First-principles data

crystal	method	step attachment energy at the ascending step edge, relative to the terrace (negative if bound to the step) [eV]
single Mn atom adsorbed at the B step edge (triangular microfacet) of Cu(111)	RPBE	-0.589